DFT results

r2SCAN predicts that the bound P–vacancy pair, with the vacancy on the Si site, in RhSi (Pnma, no. 62) (P next to 6 Rh and 2 Si) (remark: not checked against measurements; the lowest interstitial has a host atom off its site, which may take a high barrier to reach; in the undisturbed crystal it would dissolve less, bind to vacancies more strongly and perhaps move faster) has a binding energy Eb between the vacancy and the P interstitial (zero-point vibrations omitted, positive if binding is favourable) of 5.38 eV and an interstitial P–vacancy binding energy including zero-point energy (positive = attractive) of 5.38 eV.
DD-r2SCAN gives Hg on In's site in bixbyite In2O3 (Ia-3) (on the In site with 6 O neighbours at a mean 2.19 Å, net spin 0 μB at charge +1 and 1 μB at charge 0) (remark: a lower electronic state was found; such barriers missed their lab check, and real ones can be far lower) a ΔEb for e⁻ capture (Marcus), initial charge state +1 of 0.43 eV.
r2SCAN+rVV10//rev-vdW-DF2 gives the reaction cyclo[CCHCHCHCH]* → CHCHCHCHC* on Al/Cu-terminated θ-CuAl2(101) (remark: not checked against measurements) a ΔE_rxn (species adsorbed separately) of 0.60 eV.
PBE0-D3(BJ) on r2SCAN+rVV10 geometries predicts that the reaction Si-O + HCl → Si-Cl + H-O of one molecule with one Si-O bond in densified amorphous SiO2 (at one 1.64 Å bond picked for a low transition state, with the attacked Si bonded to 4 O, and the leaving O to 2 Si at an angle of 133° to the bond) (remark: the glass is a bond-switching model) has a calculated Eg(Γ) before the molecule arrives of 8.19 eV, a calculated HOMO–LUMO gap of the reactant-complex cell at Γ of 7.79 eV and a calculated supercell band gap at Γ in the product state of 7.60 eV.